Computed values

formula  case  theory  remark  isotropic ⁵³Cr hyperfine coupling a [MHz]  axial ⁵³Cr hyperfine coupling b (A∥ = a + 2b) [MHz]
AsGa  chromium substituting for gallium, charge 0, spin 3/2, about C3v symmetry, nucleus: Cr with 4 As at 2.46 to 2.47 Å, part of the defect and with the most spin  PBEsol on HSE06 geometries  transition-metal guests' couplings missed their lab check; the orbital term is left out, and may be large  12.2  -3.49